Calculated properties

tetragonal Ti8PdZn3 (P4/mmm) | r2SCAN | density of states at the Fermi level 0.78 per eV per atom
rhombohedral CsBiBe2Br8 (R-3) | r2SCAN+rVV10 | calculated Eg^dir (with SOC) 1.98 eV